Q: What does optB88-vdW give for CaBe2Ge2-type LaIr<sub>2</sub>Si<sub>2</sub> (remark: doubtful)?
A: The mean density of states in a window of roughly ±0.2 eV centred on E<sub>F</sub> is 0.586 states/eV per atom.

Q: What does PBE give for Ti2NbTa2C5 [R3m] (-0.5% biaxial strain in the (10-10) plane)?
A: The mean density of states in a window of roughly ±0.2 eV centred on E<sub>F</sub> is 0.308 states/eV per atom, the strain energy E<sub>s</sub> is 1.109 meV atom⁻¹ and the average in-plane stress (tensile positive) is -3.139 GPa.

Q: What does PBE+rVV10L give for TaN [P63/mmc]?
A: The mean density of states in a window of roughly ±0.2 eV centred on E<sub>F</sub> is 0.168 states/eV per atom.

Q: What does PBE give for a sheet of ZrTi3Te4P2 (+3% biaxial strain in its plane)?
A: The mean density of states in a window of roughly ±0.2 eV centred on E<sub>F</sub> is 0.385 states/eV per atom.